At the r2SCAN+rVV10 level, P63/mmc Ti3AlC2(0001) on R-3m Bi(0001) shows a work of separation of 2.09 J/m², a shortest distance across of 2.80 Å and a contact potential of 0.728 eV.
At the r2SCAN+rVV10 level, Ba₃Nb₂O₈(011̄5) (R3̄m) deposited on Ga₂O₃(100) (C2/m) shows a work of separation of 1.09 J/m², a shortest distance across of 1.94 Å and an interface dipole of -0.869 eV.
According to r2SCAN+rVV10 with HSE06 band edges, GeAsSe(001) (Pnna) on top of ZnO(101̄0) (P6₃mc) has a valence offset (film less substrate) of 0.463 eV and a conduction offset (film less substrate) of 0.219 eV.
At the r2SCAN+rVV10 level, Hf₂S(0001) (P6₃/mmc) deposited on VFeSb(110) (F4̄3m) (remark: this method failed a lab check: work of separation) shows a work of separation of 4.02 J/m².